Simulation summary

| Formula | Symmetry | Functional | Result |
|---|---|---|---|
| hexagonal Ag1 Mg3 Y3 Zn2 | P-62m | r²SCAN | EFG tensor eigenvalue Vzz for Y 3.88 ×10²¹ V/m²; EFG asymmetry parameter η at the Y site 0.74; EFG tensor eigenvalue Vzz for Mg 0.13 ×10²¹ V/m²; EFG asymmetry parameter η at the Mg site 0.24; absolute value of the nuclear quadrupole coupling constant of magnesium 0.621 MHz; highest Mg NQR frequency 0.184 MHz |
| cubic Al1 S8 W4 | F-43m | r²SCAN | EFG tensor eigenvalue Vzz for Al 0.00 ×10²¹ V/m²; EFG tensor eigenvalue Vzz for W 0.96 ×10²¹ V/m²; EFG asymmetry parameter η at the W site 0.00 |
| cubic Rb2KHoF6 | - | r²SCAN | EFG tensor eigenvalue Vzz for Rb 0.00 ×10²¹ V/m²; EFG tensor eigenvalue Vzz for K 0.00 ×10²¹ V/m²; EFG tensor eigenvalue Vzz for Ho 0.00 ×10²¹ V/m²; EFG tensor eigenvalue Vzz for F -0.84 ×10²¹ V/m²; EFG asymmetry parameter η at the F site 0.00 |
| triclinic Ag2 Cl8 Cs1 Sn1 | P-1 | r2SCAN+rVV10 | EFG tensor eigenvalue Vzz for Cs -4.27 ×10²¹ V/m²; EFG asymmetry parameter η at the Cs site 0.71; absolute value of the nuclear quadrupole coupling constant of cesium 0.354 MHz; highest Cs NQR frequency 0.072 MHz; EFG tensor eigenvalue Vzz for Ag 3.73 ×10²¹ V/m²; EFG asymmetry parameter η at the Ag site 0.92 |
| rhombohedral Al1 Cu1 Ni1 Y1 | R3m | r²SCAN | EFG tensor eigenvalue Vzz for Cu 7.25 ×10²¹ V/m²; EFG asymmetry parameter η at the Cu site 0.00; absolute value of the nuclear quadrupole coupling constant of copper 38.6 MHz; highest Cu NQR frequency 19.3 MHz; EFG tensor eigenvalue Vzz for Al 3.95 ×10²¹ V/m²; EFG asymmetry parameter η at the Al site 0.00 |
| trigonal Ni1 O6 Pb1 U1 | P312 | r2SCAN+U | EFG tensor eigenvalue Vzz for O 7.69 ×10²¹ V/m²; EFG asymmetry parameter η at the O site 0.74; absolute value of the nuclear quadrupole coupling constant of oxygen 4.76 MHz; highest O NQR frequency 1.31 MHz |
| tetragonal Al1 Cu1 Ge2 Sr1 | I-4m2 | r²SCAN | EFG tensor eigenvalue Vzz for Ge 10.2 ×10²¹ V/m²; EFG asymmetry parameter η at the Ge site 0.27; absolute value of the nuclear quadrupole coupling constant of germanium 48.3 MHz; highest Ge NQR frequency 7.99 MHz |
| orthorhombic B6 La1 Ni12 | Cmc21 | r²SCAN | EFG tensor eigenvalue Vzz for La -4.96 ×10²¹ V/m²; EFG asymmetry parameter η at the La site 0.59; absolute value of the nuclear quadrupole coupling constant of lanthanum 24.7 MHz; highest La NQR frequency 5.11 MHz |
| orthorhombic Mg1 P1 Rh2 | Cmcm | r²SCAN | EFG tensor eigenvalue Vzz for Mg -1.17 ×10²¹ V/m²; EFG asymmetry parameter η at the Mg site 0.89; absolute value of the nuclear quadrupole coupling constant of magnesium 5.62 MHz; highest Mg NQR frequency 1.51 MHz; EFG tensor eigenvalue Vzz for Rh -5.62 ×10²¹ V/m²; EFG asymmetry parameter η at the Rh site 0.44 |
| cubic In2 O1 Ti6 | Fm-3m | r²SCAN | EFG tensor eigenvalue Vzz for Ti -4.09 ×10²¹ V/m²; EFG asymmetry parameter η at the Ti site 0.00; absolute value of the nuclear quadrupole coupling constant of titanium 24.4 MHz; highest Ti NQR frequency 5.24 MHz; EFG tensor eigenvalue Vzz for In 0.00 ×10²¹ V/m²; EFG tensor eigenvalue Vzz for O 0.00 ×10²¹ V/m² |
| Ba2SnTe4 | P21/c | r2SCAN+rVV10 | EFG tensor eigenvalue Vzz for Sn -2.55 ×10²¹ V/m²; EFG asymmetry parameter η at the Sn site 0.97 |
| ScRhP | Pnma | r²SCAN | EFG tensor eigenvalue Vzz for Sc -1.74 ×10²¹ V/m²; EFG asymmetry parameter η at the Sc site 0.63; absolute value of the nuclear quadrupole coupling constant of scandium 9.25 MHz; highest Sc NQR frequency 1.90 MHz; EFG tensor eigenvalue Vzz for Rh 4.59 ×10²¹ V/m²; EFG asymmetry parameter η at the Rh site 0.54 |
| orthorhombic Cu2 Si3 Y2 | Cmcm | r²SCAN | EFG tensor eigenvalue Vzz for Cu -1.82 ×10²¹ V/m²; EFG asymmetry parameter η at the Cu site 0.38; absolute value of the nuclear quadrupole coupling constant of copper 9.71 MHz; highest Cu NQR frequency 4.97 MHz |
| rhombohedral ordered Cs0.5Rb0.5ReO4 | R-3m | r²SCAN | EFG tensor eigenvalue Vzz for Cs -0.35 ×10²¹ V/m²; EFG asymmetry parameter η at the Cs site 0.06; absolute value of the nuclear quadrupole coupling constant of cesium 0.029 MHz; highest Cs NQR frequency 0.006 MHz; EFG tensor eigenvalue Vzz for Rb -7.75 ×10²¹ V/m²; EFG asymmetry parameter η at the Rb site 0.00 |
| tetragonal Cu2CmO4 | I41/a | r2SCAN+U | EFG tensor eigenvalue Vzz for Cu -9.62 ×10²¹ V/m²; EFG asymmetry parameter η at the Cu site 0.13; absolute value of the nuclear quadrupole coupling constant of copper 51.2 MHz; highest Cu NQR frequency 25.6 MHz; EFG tensor eigenvalue Vzz for O 9.70 ×10²¹ V/m²; EFG asymmetry parameter η at the O site 0.62 |
| triclinic As1 I5 Sn1 | P-1 | r2SCAN+rVV10 | EFG tensor eigenvalue Vzz for Sn -4.09 ×10²¹ V/m²; EFG asymmetry parameter η at the Sn site 0.35; EFG tensor eigenvalue Vzz for As -8.29 ×10²¹ V/m²; EFG asymmetry parameter η at the As site 0.46; absolute value of the nuclear quadrupole coupling constant of arsenic 62.3 MHz; highest As NQR frequency 32.3 MHz |
| CoRh2TiO6 | R3 | r2SCAN+U | EFG tensor eigenvalue Vzz for Co 10.2 ×10²¹ V/m²; EFG asymmetry parameter η at the Co site 0.00; absolute value of the nuclear quadrupole coupling constant of cobalt 103 MHz; highest Co NQR frequency 22.1 MHz; EFG tensor eigenvalue Vzz for Ti 2.21 ×10²¹ V/m²; EFG asymmetry parameter η at the Ti site 0.00 |
| Mn(SO4)2·2H2O | P-1 | r2SCAN+U+rVV10 | EFG tensor eigenvalue Vzz for Mn 1.66 ×10²¹ V/m²; EFG asymmetry parameter η at the Mn site 0.81; absolute value of the nuclear quadrupole coupling constant of manganese 13.2 MHz; highest Mn NQR frequency 3.61 MHz |
| MnRh5In4 | P4/mmm | r²SCAN | EFG tensor eigenvalue Vzz for Mn 0.81 ×10²¹ V/m²; EFG asymmetry parameter η at the Mn site 0.00; absolute value of the nuclear quadrupole coupling constant of manganese 6.43 MHz; highest Mn NQR frequency 1.93 MHz |
| YBi | P63/mmc | r2SCAN+rVV10 | EFG tensor eigenvalue Vzz for Y -4.35 ×10²¹ V/m²; EFG asymmetry parameter η at the Y site 0.00; EFG tensor eigenvalue Vzz for Bi 2.45 ×10²¹ V/m²; EFG asymmetry parameter η at the Bi site 0.00; absolute value of the nuclear quadrupole coupling constant of bismuth 25.0 MHz; highest Bi NQR frequency 4.16 MHz |
| thiospinel NiFe2S4 | - | r²SCAN | EFG tensor eigenvalue Vzz for S -0.96 ×10²¹ V/m²; EFG asymmetry parameter η at the S site 0.27; absolute value of the nuclear quadrupole coupling constant of sulfur 1.60 MHz; highest S NQR frequency 0.811 MHz |
| brannerite-type manganese metavanadate | - | r2SCAN+U | EFG tensor eigenvalue Vzz for Mn -4.84 ×10²¹ V/m²; EFG asymmetry parameter η at the Mn site 0.96; absolute value of the nuclear quadrupole coupling constant of manganese 38.6 MHz; highest Mn NQR frequency 10.3 MHz; EFG tensor eigenvalue Vzz for V 5.15 ×10²¹ V/m²; EFG asymmetry parameter η at the V site 0.33 |
| FrHS2O6F2 | C2/c | r²SCAN | EFG tensor eigenvalue Vzz for S 9.08 ×10²¹ V/m²; EFG asymmetry parameter η at the S site 0.58; absolute value of the nuclear quadrupole coupling constant of sulfur 15.2 MHz; highest S NQR frequency 8.04 MHz; EFG tensor eigenvalue Vzz for F 24.1 ×10²¹ V/m²; EFG asymmetry parameter η at the F site 0.01 |
| tetragonal B2 C1 La1 Pd2 | I4/mmm | r²SCAN | EFG tensor eigenvalue Vzz for C -2.66 ×10²¹ V/m²; EFG asymmetry parameter η at the C site 0.00 |